{"compound": "ScZrN2", "space_group": "R-3m", "system": "(11-20) surface plane, 6.4 Å thick layer", "method": "WC", "remark": "doubtful: it includes the strain energy of another functional's geometry", "specific surface energy [J/m²]": 3.12}